Pd5Ni2O12 (No. 10) was studied in r2SCAN+U, where its net spin moment equals 0.00 μB per atom.
Within RPA, on RPBE's structures, the (010) surface plane of NbTi3N4 (No. 65) (sites: 1) is found to have an adsorption energy ΔE_ads of H at the random-phase approximation (RPA) level of -0.13 eV, an adsorption energy ΔE_ads of S at the random-phase approximation (RPA) level of -1.16 eV and a hydrogen adsorption energy minus sulfur adsorption energy within the random-phase approximation (RPA) of 1.03 eV.
Within r2SCAN+rVV10, CoTe3 (No. 14) is found to have a ρ_calc of 7.74 g/cm3, a formation energy with respect to competing phases of 55 meV atom⁻¹, an atomisation energy per atom of 3.21 eV/atom and a DOS at the Fermi level of 0.10 per eV per atom.
Within r2SCAN, the (10-12) surface plane of Rh3Y (No. 194) is found to have a surface energy of 2.04 J/m^2.